Calculated properties

- trigonal InSnBi (P3m1, trigonal), neutral Bi vacancy (VBi), vs. pure elements, 27 atoms/cell: SevenNet-l3i5 (machine-learned potential) E_f -0.1 eV